Task: estimate the PET-OMat-S (machine-learned potential) result for MgZr2Pd3 (space group P4/mmm).
Answer: wavenumber of the lowest-lying optical phonon at the Brillouin zone centre (negative if imaginary) 64.21 cm^-1

Task: estimate the PBEsol result for Hf$_{3}$C$_{2}$N (space group P$\bar{3}$m1, No. 164) ([0001], [1$\bar{1}$00] shear strain component = +3.6%).
Answer: DOS within ~0.2 eV of E$_{F}$ 0.161 states/eV per atom, strain energy per atom 10.23 meV atom⁻¹ and tangential stress 7.722 GPa

Q: What does PBEsol give for Ga$_{2}$BeSiN$_{4}$ (space group I$\bar{4}$2m, No. 121)?
A: The formation enthalpy is -0.94 eV per atom.

Q: What does r2SCAN give for Ti$_{3}$S (space group R$\bar{3}$c, No. 167)?
A: The crystal density is 4.280 g/cm3, the average nearest-neighbor distance ⟨d$_{NN}$⟩ is 2.303 Å, the a is 5.434 Å, the c-axis length is 15.99 Å and the average nearest-neighbor distance at the 6-coordinate S site is 2.303 Å.

Q: What does PBEsol give for Nowotny–Juza lithium zinc arsenide (at 4.5 GPa) (remark: doubtful)?
A: The average ε$_{∞}$ is 11.62 and the zero-frequency electronic refractive index (directional average) is 3.409.

Q: What does HSE06 give for BiNa$_{3}$S$_{4}$ (space group I$\bar{4}$3m, No. 217) (in the unit cell of Na$_{3}$SbS$_{4}$)?
A: The theoretical band gap is 1.97 eV.

Q: What does PET-MAD-S 1.6 (machine-learned potential) give for VCu$_{3}$S$_{2}$Te$_{2}$ (space group Cmm2, No. 35)?
A: The formation enthalpy is -0.52 eV per atom.

Task: estimate the r2SCAN+SOC result for PtCo$_{3}$ (space group Pm$\bar{3}$m, No. 221).
Answer: DOS within ~0.2 eV of E$_{F}$ 0.736 states/eV per atom, maximum site-projected spin moment 2.061 μB and maximum on-site orbital magnetic moment (absolute value) 0.076 μB

Task: estimate the PBEsol result for Ga$_{2}$AlCuLa (space group Fmm2, No. 42).
Answer: a 6.045 Å, unit-cell parameter b 6.043 Å, c-axis length 10.28 Å, crystal density 6.527 g/cm3, average nearest-neighbor distance ⟨d$_{NN}$⟩ 2.572 Å and avg. distance from Ga to its 4 NNs 2.546 Å

Task: estimate the HSE06 result for CuMoFr$_{2}$I$_{6}$ (space group Fm$\bar{3}$m, No. 225) (at 1.5 GPa) (remark: not the ground state).
Answer: wavenumber of the lowest-lying optical phonon at the Brillouin zone centre (negative if imaginary) 16.21 cm^-1

Task: estimate the PBEsol result for AlCu$_{4}$Mo (space group Cmmm, No. 65).
Answer: bulk elastic modulus 173 GPa

Q: What does PBEsol give for CrWHf$_{4}$ (space group P4/mmm, No. 123)?
A: The formation enthalpy is 0.15 eV per atom.

Task: estimate the LDA result for NbNa$_{3}$Se$_{4}$ (space group I$\bar{4}$3m, No. 217) (remark: doubtful: it includes the strain energy of another functional's geometry).
Answer: formation enthalpy -0.92 eV per atom

Task: estimate the PBEsol result for CdMg$_{4}$S$_{5}$ (space group I$\bar{4}$m2, No. 119).
Answer: elastic constant C$_{13}$ 51.87 GPa, elastic constant C$_{33}$ 69.20 GPa, elastic constant C$_{44}$ 27.33 GPa, ν$_{H}$ 0.360, polycrystalline longitudinal elastic wave velocity v$_{l}$ 5.548 km s⁻¹ and shear sound speed (polycrystalline) 2.593 km s⁻¹

Q: What does HSE06 give for AgScLa$_{2}$ (space group P4mm, No. 99)?
A: The wavenumber of the lowest-lying optical phonon at the Brillouin zone centre (negative if imaginary) is 54.24 cm^-1.

Task: estimate the PET-OMat-S (machine-learned potential) result for Co$_{4}$NbSc (space group F$\bar{4}$3m, No. 216).
Answer: mean atomic volume 13.0 Å³/atom

Task: estimate the PET-OMAD-S+D3(BJ) (machine-learned potential) result for Ga4NP2As (space group I-42m).
Answer: wavenumber of the lowest-lying optical phonon at the Brillouin zone centre (negative if imaginary) 90.36 cm^-1

Task: estimate the PBEsol result for Rh$_{3}$Ru$_{3}$MoTa (space group P$\bar{6}$m2, No. 187).
Answer: mean atomic volume 14.0 Å³/atom

Q: What does MACE-MPA-0 (machine-learned potential) give for Y3TaSe7 (space group Cmcm)?
A: The wavenumber of the lowest-lying optical phonon at the Brillouin zone centre (negative if imaginary) is -59.52 cm^-1.

Task: estimate the revPBE0 result for CdB$_{2}$TiO$_{6}$ (space group R$\bar{3}$, No. 148).
Answer: theoretical minimum direct energy gap 5.412 eV, VRH shear modulus G 64.58 GPa, Young's modulus (Voigt–Reuss–Hill average) 168.4 GPa, elastic constant C$_{11}$ 319.2 GPa, elastic constant C$_{12}$ 111.0 GPa and elastic constant C$_{13}$ 87.43 GPa

Task: estimate the PBEsol+SOC result for V$_{3}$N (space group P6$_{3}$22, No. 182).
Answer: DOS within ~0.2 eV of E$_{F}$ 1.131 states/eV per atom

Task: estimate the PBEsol result for Mg$_{4}$Sr$_{2}$Ba$_{2}$Si$_{3}$Ge (space group I4mm, No. 107).
Answer: mean atomic volume 26.4 Å³/atom

Task: estimate the MS0 result for SnHgS (space group P3m1, No. 156).
Answer: formation enthalpy -0.19 eV per atom

Q: What does LDA give for RuW$_{2}$Ta (space group F$\bar{4}$3m, No. 216)?
A: The mean atomic volume is 15.3 Å³/atom.